At the LDA level, the (110) CsAuSe3 surface (C2/c, monoclinic) (11.0 Å film) shows an electron affinity of 3.61 eV.
According to r²SCAN, the (11-20) ordered Cd0.25Hg0.75Te surface (R3m, rhombohedral) (6.9 Å film) has an electron affinity of 4.00 eV.